{"formula": "diffusion of the Si self-interstitial along the Σ11 (113)[1-10] symmetric tilt grain boundary in fluorite CoSi2", "xc": "DFT (r2SCAN)", "remark": "not checked against measurements; may depend on the cell's width; the defect's lowest form includes an antisite, and might come apart", "migration barrier in the easiest direction minus the bulk's, plus the segregation energy [eV]": -1.56}
{"formula": "diffusion of the Si self-interstitial along the coincidence interface of tetragonal MoSi2(110) with N-terminated WC-type TaN(0001)", "case": "matched at 4:9 surface cells, rotated by 0.1°, TaN strained by 2.8% and 2.5%", "xc": "RPBE", "remark": "the same calculation in r2SCAN missed its lab check; an idealized interface", "migration barrier in the easiest direction minus the bulk's, plus the segregation energy [eV]": -4.69}
{"formula": "diffusion of the pair of substitutional Ge and a vacancy on Si sites along the (114)[1-10] symmetric tilt grain boundary in C11b WSi2", "xc": "DFT (PBEsol)", "remark": "not checked against measurements; may be too low, as the bulk's cell is small", "migration barrier in the easiest direction minus the bulk's, plus the segregation energy [eV]": -1.40}
{"formula": "diffusion of the interstitial O along the Σ3 (112)[1-10] symmetric tilt grain boundary in CsCl-type RhAl", "xc": "DFT (r2SCAN)", "remark": "not checked against measurements", "migration barrier in the easiest direction minus the bulk's, plus the segregation energy [eV]": -0.62}